First-principles data

Bi1 S1 Sc3 Se2 Te3, neutral Sc vacancy (VSc) (next to 3 Se and 3 Te) in a sheet, 20-atom simulation cell | GGA-PBE (remark: doubtful) | work function: 6.1 eV
Ga3P2As in I-4m2, (100) surface, 5.8 Å film | HSE06@PBE | electron affinity: 4.8 eV
S1 Se1 Ta1 in P63mc, two-dimensional structure, layer count 2 | vdW-DF-C09 | cleavage energy: 0.6 J/m2
hcp Al in P63/mmc, (10-10) surface, 12.3 Å film | GGA-PBE (remark: doubtful) | density of states within about 0.2 eV of the Fermi level: 0.433 states/eV per atom
ScAlO3 perovskite(001) slab in Pnma, 9.8 Å thick | GGA-PBEsol | surface energy: 1.8 J/m2
alpha-cristobalite GeO2(001) slab in P41212, 9.0 Å thick | vdW-DF | calculated band gap: 2.3 eV [lab value: bulk GeO2 (rutile, P42/mnm): band gap 4.68 eV]
ThNi2Ge2 (thorium nickel germanide) in I4/mmm, Sb dopant on a Ge site (SbGe), doped with 10% antimony, biaxially strained by +0.75% in the ordered crystal's own (001) plane | r2SCAN meta-GGA | density of states within about 0.4 eV of the Fermi level: 0.547 states/eV per atom
thortveitite-type Mg2As2O7(110) slab in C2/m, 10.3 Å thick | HSE06@PBE (remark: doubtful: the cells may differ in a second way, such as a distortion that only some of them made, so their differences needn't come from the stated change) | calculated smallest direct gap: 5.099 eV
Al2 Ga4 S1 Se5, two-dimensional structure | GGA-PBEsol (remark: doubtful: the cell and its end members may not have kept one structure) | energy of mixing from Al6Se5S and Ga6Se5S as such sheets: -9.012 meV/atom
In3Se2S in Cm, sheet, 1 layer | PBE0@PBE | calculated smallest direct gap: 3.150 eV
Li2CdZnP2 (lithium cadmium zinc phosphide) in R3m, Bi dopant on a Cd site (BiCd), 25% Bi substitution | GGA-PBEsol | calculated widest gap near the Fermi level: 0.206 eV | calculated gap between filled and empty levels: 0.000 eV
C1 Ga2 O1 in Cm | r2SCAN+D3(BJ) | density of states within about 0.4 eV of the Fermi level: 0.095 states/eV per atom
HfZrNbS6 (hafnium zirconium niobium sulfide) in Cm, two-dimensional structure, layer count 2 | PBE+D3(BJ) | density of states within about 0.2 eV of the Fermi level: 0.342 states/eV per atom
N2 Si1 Zn1(11-20) slab in R3m, 7.6 Å thick | GGA-PBEsol | electron affinity: 4.3 eV
CsCNO in Pnma, (100) surface, 11.7 Å film | GGA-PBE | electron affinity: 1.4 eV
MnFeNi2 in I-4m2 | GGA-PBEsol (remark: not the ground state) | formation energy: 0.1 eV/atom